Simulation summary

Crystal; Symmetry; Functional; Lowest Γ-point phonon frequency excluding acoustic modes (imaginary reported as negative) [cm⁻¹]
Mg2GaGe; P2_1/m, monoclinic; PBEsol; 62.71
Cr2Pd2C; R-3m, rhombohedral; PBEsol; 78.81
AgGe2As3; Cc, monoclinic; MACE-MPA-0 (machine-learned potential); 32.08
La4N2O3; C2/m, monoclinic; PBEsol; 67.39
AgMnSe2; P-3m1; SevenNet-0 (machine-learned potential); 51.02
FrLuS2; P63/mmc; PET-MAD-S 1.6 (machine-learned potential); 28.13
RuPtNi2Al2; P4mm, tetragonal; PBEsol; 108.8
Ta6Nb5; C2/m, monoclinic; PBEsol; 85.69
Co4InO8; F-43m, cubic; PET-OMat-S (machine-learned potential); 154.6
Ca3Mg2Ag; P4/mmm; PBEsol; 65.25
Hf2Nb2CN2; Imm2, orthorhombic; PET-OMat-S (machine-learned potential); 132.2
Ti3MoC4; C2/m; PET-OMat-S (machine-learned potential); 163.5
Nb5W2; I4/mmm; PET-OMat-S (machine-learned potential); 49.97
ordered Cd0.8Zn0.2Se0.2Te0.8; R3m, rhombohedral; SevenNet-0 (machine-learned potential); 20.55
ordered Ga0.2Al0.8As0.6Sb0.4; I-4m2, tetragonal; PET-MAD-S 1.6 (machine-learned potential); 56.25
Cu2HfSe3; C2/m, monoclinic; PBEsol; 40.45